Calculated properties

Calculations on a single Ir impurity atom in a bond-switched amorphous SiO2 network at ordinary density (+3 charge state, Fermi level at the middle of the gap, averaged over supercells using the most stable site in each) with r2SCAN meta-GGA (remark: not checked against measurements; the glass is a bond-switching model) yield a solution energy referenced to bulk Ir of 11.89 eV and a solution energy (atomic Ir reference) of 4.79 eV.
With r²SCAN+rVV10 on rescaled r²SCAN geometries, we obtain for Br trapped at a vacancy of Al in IrAl (space group Pm-3m) (Br next to 8 Ir and 6 Al, including the vacancy's formation, Br taken from HBr with release of H2, removed Al referred to the pure element) (remark: not checked against measurements; the real crystal is probably full of vacancies, unlike this ideal one) an E_sol (no ZPE) of 7.47 eV and a dissolution energy with r2SCAN zero-point correction of 7.48 eV.
With r²SCAN on r²SCAN+rVV10 geometries, we obtain for one Ne atom in amorphous GeS2 (at one cell's lowest site, centred 3.33 Å from the nearest atom of the undisturbed glass, closest contact Ne to S 3.34 Å) (remark: not checked against measurements; a learned potential made the glass) a ΔE_sol (free gas → dissolved state, negative if exothermic) of -0.04 eV.
Calculations on the F interstitial (F_i) in HfC (space group Fm-3m, #225) (ground-state site, kick-out geometry with F on the C site, F neighbors: 6 Hf and 1 C, matrix C shifted off-lattice, F source gas: F2) with RPBE on rescaled r²SCAN geometries (remark: not checked against measurements) yield an E_sol (no ZPE) of 0.61 eV and a dissolution energy with r2SCAN zero-point correction of 0.63 eV.